DFT results

compound  symmetry  case  theory  remark  result
Si  Fd-3m  sheared along [11-2] on the (111) plane with hydrostatic pressure held at 4 GPa, remaining stresses relaxed, stress and strain referenced to the hydrostatically compressed crystal  RPBE  -  Cauchy shear stress at 21% shear strain 6.85 GPa; Cauchy shear stress at 24.5% shear strain 7.03 GPa; Cauchy shear stress at 28% shear strain 7.15 GPa; Cauchy shear stress at 31.5% shear strain 6.95 GPa
amorphous InGaZnO4 with a low mass density of 4.75 g cm⁻³  -  O atom (bonded to 2 In and 1 Ga at 1.90 to 2.14 Å), quenched structure 5, no defects  r2SCAN with semicore states  such values missed their lab check; a learned potential made the glass  ¹⁷O quadrupole coupling C_Q (eQV_zz/h) 3.17 MHz
the reaction SiClOH* → OH* + SiCl* on Si-terminated Mo3Si(110)  -  -  RPBE//rev-vdW-DF2  not checked against measurements  reaction energy with each species adsorbed separately 0.05 eV
β-Si3N4  -  Vac_Si, charge 0, spin 1, about Cs symmetry, nucleus: Si with 4 N at 1.71 to 1.74 Å, 1.71 Å from the atom with the most spin, mean of 2 alike  PBEsol on HSE06 geometries  the isotropic part lacks core polarization  Fermi-contact hyperfine coupling a for silicon-29 10.5 MHz; anisotropic ²⁹Si hyperfine constant b (A∥ = a + 2b) -0.33 MHz
a-InGaZnO (In:Ga:Zn = 1:1:2)  -  Zn atom (neighbours O at 1.92, 1.94, 2.11, 2.14 and 2.26 Å; nearest metal Zn at 2.77 Å; 3.85 Å from the defect) at interstitial H (charge 0; as H on metal; nearest metals Zn at 1.7 Å, Zn at 1.7 Å, Ga at 2.7 Å, Zn at 3.1 Å and In at 3.2 Å)  LAK on r2SCAN geometries  a learned potential made the glass; the structure isn't a minimum in HSE06; this form is never the stable one in HSE06  l = 0 component of the spin population in the atom's PAW augmentation sphere -0.002 electrons; p-projected spin density integrated over the atomic PAW sphere 0.000 electrons; local d spin magnetization in the PAW sphere 0.010 electrons
(Al, Sb) co-doped anatase TiO2 (1 Al_Ti + 1 Sb_Ti in 8 f.u.)  -  lowest-energy config. found, stress σ = 0  r2SCAN+rVV10  this method missed its lab check; these methods wrongly put other TiO2 phases below rutile  E − E_rutile 53.5 meV per formula unit
bare Rh(111) slab  -  C atom (bonded to H, 2 C and Ru, and to Rh of the surface) of intact adsorbed Ru(EtCp)2, adsorption density 1.01 nm⁻²  r2SCAN+rVV10  partly dissociated, with a bond stretched by over 18%  d_C-H 1.12 angstrom; length of the C–C bond 1.44 angstrom; d_C-Ru 2.30 angstrom; length of the C-Rh bond to the substrate 2.33 angstrom; Δz above the uppermost heavy atom of the adsorbate-free surface 2.4 angstrom
monoclinic Ga2O3  -  Li_Ga, at the Ga site with 4 O neighbors (average distance 1.84 Å), spin moment 3 μB in the +1 charge state and 2 μB in the 0 charge state, with the 0 charge state in a metastable structure  DD-r2SCAN  the spin is unsure; such values missed their lab check  lattice relaxation energy in charge state +1, starting from the relaxed structure of charge state 0 1.35 eV; S_HR in charge state +1, from the geometry of charge state 0 32; accepting-mode phonon energy ħΩ for charge state +1, along the +1/0 configuration coordinate 38 meV; lattice relaxation energy in charge state 0, starting from the relaxed structure of charge state +1 1.32 eV; S_HR in charge state 0, from the geometry of charge state +1 28; accepting-mode phonon energy ħΩ for charge state 0, along the +1/0 configuration coordinate 42 meV
gas-phase dissociative electron attachment e⁻ + AuMe(CNMe) → AuMe⁻ + CNMe  -  CNMe: methyl isocyanide  r2SCAN-D4//ωB97X-D3(BJ)  not checked against measurements  reaction threshold energy from thermochemistry at 0 K 1.32 eV
YPdSn  Pnma  r²SCAN geometry, b < a < c setting  LAK  -  areal ballistic conductance for transport normal to the (001) plane 0.321 ×10¹⁵ S/m²; areal ballistic conductance for transport normal to the (100) plane 0.387 ×10¹⁵ S/m²; areal ballistic conductance for transport normal to the (010) plane 0.476 ×10¹⁵ S/m²; areal ballistic conductance for transport normal to the (110) plane 0.447 ×10¹⁵ S/m²; areal ballistic conductance for transport normal to the (101) plane 0.368 ×10¹⁵ S/m²; areal ballistic conductance for transport normal to the (011) plane 0.447 ×10¹⁵ S/m²
hexagonal 2H-MoSe2 (P63/mmc) with Mo sites 3.12% occupied by Re (5.0×10²⁰ dopants/cm³)  -  non-SOC calculation, bulk layered phase, ordered array of charge-neutral dopants, undoped lattice constants from r2SCAN+rVV10  TASK on r2SCAN+rVV10 geometries  not checked against measurements; its carriers are neither clearly free nor bound  valence-band shift ΔE_v relative to the undoped crystal, aligned at the host cores -0.027 eV; unfolded spectral weight of the valence band maximum 99 %; projection of the VBM state onto Re 1.7 %; exchange splitting of the valence band maximum (minority minus majority spin) 0.023 eV
bare W(110)  -  bis(cyclopentadienyl)dimethylhafnium adsorbed on a full inhibitor layer of aniline (bound by aniline → C6H6N* + ½ H2; 2.0 per nm²), 1.48 nm² cell, gas at 10 Pa  transition-state theory on optB88-vdW//r2SCAN+rVV10  not checked against measurements; with estimated vibrations  base-10 logarithm of the equilibrium fractional coverage of the intact adsorbate at 250 °C, without reactions -4.9
MeOH adsorbed on 4H-SiC(0001), with one OH on each top Si atom  -  coverage 1.02 per nm², intact  RPBE-D3//r2SCAN+rVV10  not checked against measurements; an idealized termination  adsorption energy E_ads (negative = exothermic) -0.38 eV
homogeneous gas reaction NbI5 + CH3 → NbI4 + CH3I (abstraction route)  -  -  ωB97X-D3(BJ)  -  charge on Nb in the first product from Hirshfeld population analysis 0.40 e; C–I internuclear separation for the new bond in the second-listed product 2.12 angstrom; C-I Mayer BO (bond formed, product 2) 1.05; q_Hirshfeld(C) in product 2 -0.12 e
gas-phase dissociation GeMeBr3⁺ → GeMeBr2 + Br⁺  -  -  ωB97M-V//ωB97X-D3(BJ)  not checked against measurements  0 K dissociation energy 5.06 eV
As dangling bond (backed by one Al, one Ga and one In) with added Cl near the interface of Al2O3 on As-terminated In0.5Ga0.5As(001)  -  0.8 Å into In0.5Ga0.5As from its As-terminated (001) underside, which forms interface 2 with Al2O3  r2SCAN  one site in one model; the carrier is trapped on other atoms nearby; the site was built around H, so may be tight; a lower structure may be missing; a nearby site is lower; a lower state of another sort isn't counted; not checked against measurements  binding energy of Cl relative to a free Cl atom (positive if bound), charge state 0 before and after binding 2.43 eV
AlCpI adsorbed on Al-terminated Al3Ta(110)  -  -  rev-vdW-DF2  this method missed its lab check  formation energy w.r.t. Al(s) + CH4(g) + HI(g) + H2(g) 3.33 eV
amorphous In-Zn-O with In:Zn = 1:5  -  Zn atom (bonded to 3 O; to 4 O without the defect; 2.76 Å from the defect) at an O vacancy holding one H (charge -1; as H on metal; the missing O was bonded to 4 Zn; nearest metals Zn at 1.8 Å, Zn at 1.9 Å, Zn at 2.2 Å, Zn at 2.8 Å and Zn at 3.4 Å)  r2SCAN  not checked against measurements; a learned potential made the glass; it may ionize in a larger cell; metals trap two of the electrons, and in HSE06 such forms are almost never as stable as charge +1; without the cell's charged background, about 0.2 eV higher per unit of positive charge; with the core hole its sign may differ  initial-state zinc 1s core-electron binding energy minus its mean value in the film without defects 1.18 eV; Zn 1s binding energy shift without final-state effects, relative to the same atom in the absence of the defect 0.75 eV
a-SiO2 surface with an areal OH density of 4.1 × 10¹⁴ cm⁻²  -  reaction O-H* + SiH3(NiPr2) → O-SiH2(NiPr2)* + H2 (first ligand exchange), lateral cell size 1.45 nm²  HSE06-D3(BJ)//r2SCAN+rVV10 with a ωB97M-V cluster correction  not checked against measurements; includes a rearrangement after desorption; one patch of a glass that a learned potential made  desorption energy of the gas-phase product -0.21 eV
Zn-substituted Mo(111) (one host atom replaced in the top layer)  -  -  BEEF-vdW on rescaled rev-vdW-DF2 geometries  the same calculation in rev-vdW-DF2 missed its lab check on pure metals  ΔE_sub (Zn from Zn(s), Mo to Mo(s)) -0.84 eV; segregation energy relative to the equivalent site 5.2 Å below the surface (negative if this site is favored) -1.78 eV
slip-type basal fault I2 on (0001) in a random hcp Ru0.833Mo0.167 alloy  -  without solute segregation  RPBE on r2SCAN geometries  the same calculation in r2SCAN missed its lab check  stacking fault energy 484 mJ/m²
Rh_5/WC(0001)-W (clean surface, W-terminated)  -  most stable flat-lying geometry  r2SCAN+rVV10  -  shortest Rh-Rh bond length in the cluster 2.87 angstrom; shortest distance to a surface W atom 2.44 angstrom; cluster net charge from Bader analysis -3.15 e; Hirshfeld-partitioned net spin moment on the supported cluster 0.0 μ_B; energy to detach the cluster from the support with its shape held frozen (positive if bound) 25.23 eV
CH2CH(CH)O* dissociation into CH2CHO* and CH* on Ir(111)  -  -  harmonic transition-state theory on r2SCAN+rVV10//rev-vdW-DF2  the same calculation in rev-vdW-DF2 missed its lab check on barriers  log10 k_f(200 °C) in s⁻¹ 9.6; log10 k_f(300 °C) in s⁻¹ 10.2; log10 k_f(400 °C) in s⁻¹ 10.6; log10 of the backward rate constant in site⁻¹ s⁻¹ at 300 °C and unit coverages -2.0
Cu_Mo in MoSi2(112) (tetragonal, Si-terminated, site depth 1.1 Å)  -  -  RPBE on rescaled rev-vdW-DF2 geometries  the same calculation in rev-vdW-DF2 missed its lab check on pure metals; metastable, as a structure with a displaced host atom lies lower  ΔE_sub (Cu from Cu(s), Mo to Mo(s)) 2.34 eV; segregation energy relative to the equivalent site 5.0 Å below the surface (negative if this site is favored) -0.49 eV